Computed values

Calculations on A15 CoV3 (-3% uniaxial deformation along [001]) with MEAM (force field) yield an energy relative to the unstrained cell of 6.017 meV/atom and a uniaxial stress, positive in tension of -5.002 GPa.
With DFT (r2SCAN), we obtain for As7In8N [R3, rhombohedral] ([1-100], [0001] shear strain component = +4.5%) an energy relative to the unstrained cell of 4.604 meV/atom and a shear stress of 1.342 GPa.